Calculated properties

HSE06-D3(BJ)//r²SCAN+rVV10 gives the reaction Al(N2H4)2* + 3 F* → AlF3(N2H4)2(g) at the added Al atom (originally bonded to 5 F) on α-AlF₃(011̄2) with one extra AlF₃ formula unit (simulation cell with a 1.92 nm² cross-section parallel to the surface) (remark: not checked against measurements; a state may be metastable) a ΔE_des of the etch product of 4.31 eV.

r²SCAN+rVV10 predicts that the reaction GaBr2* + F* → Ga vacancy + GaFBr2(g) at a top Ga atom (originally bonded to 5 F) on GaF₃(011̄2) (5-fold-coordinated site) (simulation cell with a 2.01 nm² cross-section parallel to the surface) (remark: not checked against measurements; a state may be metastable) has a ΔE_des of the etch product of 3.75 eV.

HSE06-D3(BJ)//r²SCAN+rVV10 predicts that the reaction Mn(CNCH3)2* + 2 Cl* → Mn vacancy + MnCl2(CNCH3)2(g) at a top Mn atom (originally bonded to 5 Cl) on MnCl₂(101̄4) slab (simulation cell with a 1.58 nm² cross-section parallel to the surface) (remark: not checked against measurements; a state may be metastable) has a ΔE_des of the etch product of 2.76 eV.

rev-vdW-DF2//r²SCAN+rVV10 gives the reaction Hf(acac)2* + 2 F* → Hf vacancy + HfF2(acac)2(g) at a top Hf atom (originally bonded to 6 F; already out on the surface, 6.3 Å from its lattice site) on fluorinated m-HfO₂(1̄11), F areal density 18.3 × 10¹⁴ cm⁻² (reconstructed surface, 1.31 nm² cell) (remark: not checked against measurements; the surface has many rebuilt forms, and lower ones may exist; the surface is metastable, as it has a lower form) a ΔE_des of the etch product of 3.01 eV.